Si–N bond cleavage by aqueous OH⁻ in the silicon nitride cluster model SiF3-NHSiH3, etchant at 1 mol/L, no additional explicit waters, associative path | PBE0-D3(BJ)/SMD//B3LYP-D4 (remark: this method missed its lab check; with so few waters the barrier may be far off; ωB97M-V's Si-N barriers are far below those from measured etch rates) | Gibbs energy barrier at 25 °C (largest rise from the reactants or any minimum reached first): 107.0 kJ/mol | log10 of the Eyring rate per bond in s⁻¹ (25 °C, 1 mol/L of etchant): -6.0
H3O⁺-mediated Ge–O bond hydrolysis in Ge(OGeH3)(OH)2–OGeH3 (GeO2 cluster model) in aqueous solution, microsolvated by 3 extra waters, 1 mol/L etchant, associative route | ωB97M-V/C-PCM//B3LYP-D4 (remark: this method missed its lab check; probably too high, as the hydronium must stay beside the bond) | Gibbs energy barrier at 25 °C (largest rise from the reactants or any minimum reached first): 52.5 kJ/mol | log10 of the Eyring rate per bond in s⁻¹ (25 °C, 1 mol/L of etchant): 3.6